We ran DFT (r2SCAN) on O at the Mo(110)/TiN(001) coincidence interface (area per solute 0.84 nm², supercell with 12:10 surface cells, rotation angle 26.2°, in-plane strains in TiN of -1.9% and -4.1%) (remark: not checked against measurements; an idealized interface, with no sites tried inside the TiN; the fracture surfaces are metastable) and found that its free-surface segregation energy from an interstitial site in bulk Mo (negative if bound) (solute on the TiN fracture surface) is -3.22 eV.